Simulation summary

crystal & symmetry & functional & result \\
\hline
tetragonal Y$_{5}$MgAu$_{4}$ & P4/mmm & r²SCAN & ⟨q$_{Bader}$⟩(Y) 1.61 e; ⟨q$_{Bader}$⟩(Mg) -0.59 e; ⟨q$_{Bader}$⟩(Au) -1.87 e \\
orthorhombic DyNiIn$_{2}$ & Cmcm & r²SCAN & ⟨q$_{Bader}$⟩(Dy) 1.49 e; ⟨q$_{Bader}$⟩(Ni) -0.87 e; ⟨q$_{Bader}$⟩(In) -0.31 e \\
ScTaO4 & C2/c & r²SCAN & ⟨q$_{Bader}$⟩(Sc) 2.17 e; ⟨q$_{Bader}$⟩(Ta) 2.98 e; ⟨q$_{Bader}$⟩(O) -1.29 e \\
trigonal Co$_{2}$Ga$_{2}$Sn & P$\bar{3}$m1 & r²SCAN & ⟨q$_{Bader}$⟩(Co) -0.42 e; ⟨q$_{Bader}$⟩(Ga) 0.24 e; ⟨q$_{Bader}$⟩(Sn) 0.35 e \\
monoclinic AcScGeO$_{5}$ & C2/c & r²SCAN & ⟨q$_{Bader}$⟩(Sc) 2.12 e; ⟨q$_{Bader}$⟩(Ac) 2.34 e; ⟨q$_{Bader}$⟩(Ge) 2.42 e; ⟨q$_{Bader}$⟩(O) -1.38 e \\
triclinic C$_{44}$H$_{28}$LiN$_{4}$ & P$\bar{1}$ & r2SCAN+rVV10 & ⟨q$_{Bader}$⟩(Li) 0.90 e; ⟨q$_{Bader}$⟩(C) 0.06 e; ⟨q$_{Bader}$⟩(N) -1.26 e; ⟨q$_{Bader}$⟩(H) 0.06 e \\
Sc3Pt2Zn & P-3m1 & r²SCAN & ⟨q$_{Bader}$⟩(Sc) 1.61 e; ⟨q$_{Bader}$⟩(Pt) -2.11 e; ⟨q$_{Bader}$⟩(Zn) -0.61 e \\
orthorhombic AuSnTe & Pca2$_{1}$ & r2SCAN+rVV10 & ⟨q$_{Bader}$⟩(Au) -0.60 e; ⟨q$_{Bader}$⟩(Sn) 0.76 e; ⟨q$_{Bader}$⟩(Te) -0.16 e \\